| formula | symmetry | system | method | bulk modulus [GPa] |
|---|---|---|---|---|
| VMoNi12In2 | I4/mmm | - | PET-OMat-S (machine-learned potential) | 180 |
| AlAgS2 | R3m, rhombohedral | - | PBEsol | 86 |
| CsSiS3 | P-1, triclinic | - | PET-OMat-S (machine-learned potential) | 21 |
| MnPt4Cd3 | Pmmm | - | PBEsol | 173 |
| PdTa | P4/nmm, tetragonal | - | HISS | 233 |
| Nb5Se3S | Cm, monoclinic | - | MACE-MPA-0 (machine-learned potential) | 125 |
| InRh2Fe | P4/mmm, tetragonal | - | PET-OMat-S (machine-learned potential) | 170 |
| Al4PdGd2Si2 | I4/mmm, tetragonal | - | PET-OMat-S (machine-learned potential) | 91 |
| MnFe6Pd | Pmm2 | - | PET-OMat-S (machine-learned potential) | 93 |
| PdCu2Zn2 | R-3m | - | r2SCAN | 147 |
| ordered CoNiGe0.5Si0.5 | P4mm, tetragonal | - | MACE-MPA-0 (machine-learned potential) | 175 |
| Cd4PbSe5 | I-4, tetragonal | - | PBEsol | 47 |
| Al4Ni3Ru | P4/mmm, tetragonal | - | HSE06 | 186 |
| TlGaRu4Sc2 | P4/mmm, tetragonal | - | PET-MAD-S 1.6 (machine-learned potential) | 167 |
| ordered Hg0.5Zn0.5S | P63mc, hexagonal | lattice fixed to that of HgZnSe2 | Stillinger-Weber (force field) | 54 |
| Sn2In3Pd4 | C2/m, monoclinic | - | PET-OMat-S (machine-learned potential) | 57 |